Computed values

formula	space group	case	theory	remark	result
InGa3P3As	P1	-	MACE-MPA-0 (machine-learned potential)	-	volume 23 Å³ per atom
A15 Mo3Ga	Pm-3n	Zn substituting for Ga, 1 in 8	DFT (PBE)	-	DOS within ~0.4 eV of E_F 0.435 states/eV per atom
Si3N4	-	thin (0001)-oriented layer, ca. 7 Å thick, outermost nitrogen exchanged for antimony	DFT (r2SCAN)	-	electron affinity χ 3.7 eV
GdSb (gadolinium antimonide)	-	thin (001)-oriented layer, ca. 9 Å thick, outermost gadolinium exchanged for yttrium	DFT-LDA	-	WF 4.2 eV
MgZnO2 (magnesium zinc oxide)	R-3m, #166	(10-10) slab, 3.5 Å thin film	DFT (PBEsol)	-	electron affinity χ 4.0 eV
Sn3Ge5 (tin germanide)	Pm, #6	antimony on the tin site (Sb_Sn) (site 6 of 6), x_Sb = 16.7%	DFT (r2SCAN)	-	a 6.003 Å; lattice parameter b 4.309 Å; c-axis lattice parameter 17.14 Å; mean distance between the dopant and its 4 nearest neighbours 2.732 Å; relative change in volume per atom 1.553 %
Li2TaNbO6 (lithium tantalum niobium oxide)	R3, #146	-	DFT (PBE)	-	polycrystalline shear modulus in the Voigt-Reuss-Hill approximation 32.73 GPa; Young's modulus (Voigt–Reuss–Hill average) 86.77 GPa; enthalpy of mixing ΔH_mix from the R-3 end members LiNbO3 and LiTaO3 1.096 meV/atom
FeB-type TiSi	-	(001) slab, 12.5 Å thin film	WC	-	DOS within ~0.2 eV of E_F 0.800 states/eV per atom
GeTe	-	thin (100)-oriented layer, ca. 12 Å thick, outermost germanium exchanged for cadmium	DFT-LDA	-	DOS within ~0.2 eV of E_F 0.295 states/eV per atom
GaAl4P5 (gallium aluminum phosphide)	R3m, #160	(11-20) slab, 3.9 Å thin film	SCAN	doubtful: it includes the strain energy of another functional's geometry	surface energy γ 0.8 J/m²
NaKCl2	P4/mmm	Se substituting for Cl (next to 2 K and 4 Na), 1 in 16	HSE06@PBE	-	calculated widest band gap in the vicinity of the Fermi level 2.973 eV; calculated energy separation between the highest filled and lowest empty states 1.690 eV; total spin magnetic moment of the cell 1 μ_B; largest local magnetic moment (spin contribution) 0.363 μ_B
H4MgZnO4	C2/m, #12	gallium on the magnesium site (Ga_Mg), 1 in every 4 substituted	PBE+D3(BJ)	-	ΔE_sub 4.2 eV